gas-phase dissociative ionization e⁻ + ReO3(OMe) → ReO2(OMe) + O⁺ + 2 e⁻ by r2SCAN-D4//ωB97X-D3(BJ) (remark: not checked against measurements) -> 0 K thermochemical threshold energy 20.03 eV
surface reaction CH2CHCHC_ads → CHCHCHC_ads + H_ads on NiAl(110), Al/Ni termination by rev-vdW-DF2 -> stretched C-H bond length in the TS geometry (bond breaking) 1.63 angstrom, rigid-slab imaginary frequency at the first-order saddle point, given as a positive number 805 1/cm, Q_ads^TS (Bader, net) -2.13 e, change in forward activation energy on including zero-point energy -0.16 eV
gaseous Rh(acac)3, acac: acetylacetonato by PBE0-D3(BJ) -> molecular dipole 0.01 D, HOMO level -6.10 eV, calculated HOMO-LUMO separation 5.16 eV, zero point energy 897.9 kJ/mol, S°(298 K) 684 J/(mol K), harmonic wavenumber of the strongest infrared band 1645 1/cm
amorphous phase of In-Ga-Zn-O with 2:1:2 cation stoichiometry, Zn atom (bonded to 4 O; 3.76 Å from the defect) at an O vacancy (charge 0; the missing O was bonded to 2 In and 2 Zn; nearest metals Zn at 1.6 Å, Zn at 1.7 Å, In at 1.9 Å, In at 2.6 Å and Ga at 3.4 Å) by HSE06 on r2SCAN geometries (remark: such values missed their lab check; a learned potential made the glass) -> zinc-67 quadrupolar coupling C_Q 9.0 MHz
hydroxylated monoclinic ZrO2(-111), with 4.5 bridging OH per nm², reaction O-[C3H9Si]* + HfCl4 → O-HfCl3* + [C3H9Si]Cl at a full inhibitor layer of (dimethylamino)trimethylsilane (bound by SiMe3(NMe2) + H* → SiC3H9* + C2H7N; 3.0 per nm²), 1.33 nm² cell, gas at 10 Pa by transition-state theory on r2SCAN+rVV10 (remark: not checked against measurements; from a constrained structure, not a true saddle; the top may be a constrained point on the way into the layer; with estimated vibrations) -> Arrhenius activation energy of the reaction from the adsorbed state at 250 °C 0.86 eV, log10 of the pre-exponential factor for the reaction from the adsorbed state in s⁻¹ at 250 °C 12.7, log10 k_fwd (k_fwd in s⁻¹, adsorbed reactant) at 250 °C 4.4, log10(k_rev/s⁻¹) at 250 °C 2.3, base-10 logarithm of the reactive sticking coefficient, 250 °C -9.8
gaseous NbF4(OMe) by PBE0-D3(BJ) -> molecular dipole 4.23 D, HOMO level -9.67 eV, calculated HOMO-LUMO separation 7.35 eV, zero point energy 134.5 kJ/mol, S°(298 K) 394 J/(mol K), harmonic wavenumber of the strongest infrared band 712 1/cm
silanol-terminated SiO2 (α-cristobalite, (101) face) with 4.9 single ≡Si–OH sites per nm², C atom (in C7H19HfN2O; bonded to 3 H and C; one of 2 alike) of the adsorbed product of the step O-Hf(NEtMe)3* + MeOH → O-Hf(NEtMe)2(OMe)* + HNEtMe (earlier: Hf(NEtMe)4 binds at O-H and loses NEtMe as HNEtMe), coverage 0.61 per nm² by PBEsol ΔSCF on r2SCAN+rVV10 geometries (remark: its lab check passed, but had no case like this; the product may have lower forms) -> C 1s binding energy (referenced to the vacuum level of the adsorbate-free surface, calibrated to one measured line) 289.64 eV
amorphous In-Ga oxide (In:Ga = 1:5), O vacancy holding one H (charge 0; as H on metal; the missing O was bonded to 1 In and 2 Ga; nearest metals Ga at 1.8 Å, In at 2.1 Å, Ga at 2.7 Å, Ga at 3.5 Å and Ga at 3.6 Å) by HSE06 on r2SCAN geometries (remark: not checked against measurements; a learned potential made the glass; it may ionize in a larger cell; this form is never the stable one in HSE06) -> second-moment width √M_2 of the full In, Ga and H ESR hyperfine envelope 588.6 mT, rms width of the whole ESR spectrum from In, Ga and H hyperfine coupling with the dominant nucleus omitted 31.7 mT, spin participation ratio (as a fraction of a cell of about 180 atoms) 0.031
the gas-phase ion-pair formation e⁻ + Ge(OH)4 → Ge(OH)3⁺ + OH⁻ + e⁻ by CCSD(T)//ωB97X-D3(BJ) (remark: not checked against measurements) -> 0 K thermochemical threshold energy 10.45 eV
Ge (germanium), Ge vacancy (Vac_Ge), at the measured lattice, charge 0, atom: Ge with 3 Ge at 2.52 to 2.53 Å, 2.0 Å from the defect by HSE06 ΔSCF on r2SCAN geometries (remark: such values missed their lab check; the ground state's spin is unsure; one k-point can split like atoms by about 0.3 eV) -> Ge 2p core-electron binding energy shift (ΔCEBE) relative to the pristine lattice -0.77 eV
SiHOCH3(ads) → CH3O(ads) + SiH(ads) on NbSi2(10-12) with Si termination by harmonic transition-state theory on optB88-vdW//rev-vdW-DF2 (remark: the same calculation in rev-vdW-DF2 missed its lab check on barriers) -> log10 of the reverse rate constant in s⁻¹ at 300 °C, per site at unit coverages 7.1
Ni + Os system (two neutral atoms in free space), lowest electronic state found, relative to the separate atoms by scalar-relativistic r2SCAN (remark: not checked against measurements; lacks spin-orbit coupling, which matters here) -> interaction energy ΔE_int at 1.6 Å 3.853 eV, interaction energy ΔE_int at 1.8 Å -0.987 eV, interaction energy ΔE_int at 2 Å -2.496 eV
CH3CO adsorbed on CoAl(110) exposing both Al and Co atoms by r2SCAN+rVV10//rev-vdW-DF2 (remark: the same calculation in rev-vdW-DF2 missed its lab check; the slab's lower magnetic state isn't used) -> reaction energy to form it from the gases CH4, H2O and H2 1.25 eV
amorphous InGaZnO4 of low density (5.24 g/cm³), O vacancy (charge +1; the missing O was bonded to 1 In and 2 Zn; nearest metals Zn at 2.0 Å, In at 2.2 Å, Zn at 2.9 Å, Ga at 3.1 Å and Ga at 3.3 Å) by LAK on r2SCAN geometries (remark: not checked against measurements; a learned potential made the glass; it may ionize in a larger cell; this form is never the stable one in HSE06) -> second-moment width √M_2 of the full In, Ga and H ESR hyperfine envelope 353.3 mT, rms width of the whole ESR spectrum from In, Ga and H hyperfine coupling with the dominant nucleus omitted 65.7 mT, spin participation ratio (as a fraction of a cell of about 170 atoms) 0.072
single-layer MoS2 stacked on polar single-layer Ga2S3 with the α-In2Se3 structure, 2×2 on √3×√3 cells, rotated by 30°, the polar layer strained to fit, the polar layer's dipole away from MoS2, which lies on its sixfold side by optB86b-vdW (remark: not checked against measurements) -> layer-layer binding energy 18.93 meV/Å², interlayer separation measured between the facing planes of atoms 3.320 angstrom, electrostatic potential step ΔV (upper minus lower vacuum) -1.406 V
ZrF4(100) in the β phase, reaction ZrCl* + F* + HCl(g) → ZrCl2* + HF(g) at a top Zr atom (originally bonded to 6 F), 1.54 nm² cell by ωB97M-V//r2SCAN+rVV10 (remark: not checked against measurements) -> reaction energy of ligand uptake 0.32 eV
Ta (tantalum) (space group Im-3m), Zn at a substitutional site (Zn_Ta) by PBEsol + defect scattering theory -> Δρ_0/c in the dilute limit 4.78 μΩ cm per at.%
the gas-phase reaction CuCl(py) → CuCl + pyridine, py: pyridine by a collision-limit estimate on PBE0-D3(BJ) (remark: not checked against measurements) -> log₁₀ of the upper-bound high-pressure-limit rate coefficient in s⁻¹ at 200 °C -2.7, log₁₀ of the upper-bound high-pressure-limit rate coefficient in s⁻¹ at 300 °C 0.9, log₁₀ of the upper-bound high-pressure-limit rate coefficient in s⁻¹ at 400 °C 3.4
ordered Hf0.5Zr0.5O2 (space group Pc), Cu on the Hf site (Cu_Hf), polar orthorhombic phase, Hf and Zr in alternate (001) planes, charge -2, spin 1/2, about C1 symmetry, nucleus: Hf with 7 O at 2.04 to 2.30 Å, 3.65 Å from the atom with the most spin by DFT-HSE06 -> atomic spin population (Voronoi partitioning) 0.001 electrons, d-orbital spin population in the atom's PAW sphere 0.001 electrons
Si2N2O (disilicon dinitride oxide) (space group Cmc2_1), Si vacancy defect (Vac_Si), net spin 0 μB at charge -2 and 1 μB at charge -3, in a metastable form at charge -2 by DFT-HSE06 (remark: a lower electronic state was found; the carrier changes its orbital on the way; one vibration describes it poorly; from an extrapolated curve; such barriers missed their lab check, and real ones can be far lower) -> E_b,n (classical, CC diagram, q = -2 before capture) 0.09 eV
the gas-phase silylation Co(acac)2 + SiH4 → Co(SiH3)(acac) + Hacac, Hacac: acetylacetone (enol), acac: acetylacetonate by PW6B95-D3(BJ)//ωB97X-D3(BJ) (remark: not checked against measurements; the saddle lies below the separated products) -> enthalpy of activation at 298 K relative to the separated reactants on the quartet path 157.0 kJ/mol
gaseous Ti(MeCp)Cl3, name: trichloro(methylcyclopentadienyl)titanium by ωB97X-D3(BJ) -> Ti partial atomic charge (Hirshfeld) 0.35 e, net charge on the methylcyclopentadienyl ligand from Hirshfeld population analysis 0.19 e, Hirshfeld charge on each Cl atom -0.18 e
cleavage of iodine from surface-bound TiI4, with TiI3 and I both staying adsorbed, on Al3Ti(110) terminated by aluminum by optB88-vdW//rev-vdW-DF2 (remark: the same calculation in rev-vdW-DF2 missed its lab check) -> activation energy from the adsorbed reactant 0.08 eV, TS energy vs. gas-phase reactant -2.33 eV
free-standing Al2O3(100) (θ parent phase, C2/m, thickness of 6 cation layers), indexed on a 11.8 × 2.9 × 5.6 Å cell, 2×1 cell, with 3 HF taken up on each face per 33 Å² cell by r2SCAN+rVV10 (remark: not checked against measurements) -> separation of cation layers 1 and 2 (layer 1 outermost, mean of the two faces) 2.846 angstrom, separation of cation layers 2 and 3 (layer 1 outermost, mean of the two faces) 2.878 angstrom, separation of cation layers 3 and 4 (layer 1 outermost, mean of the two faces) 2.843 angstrom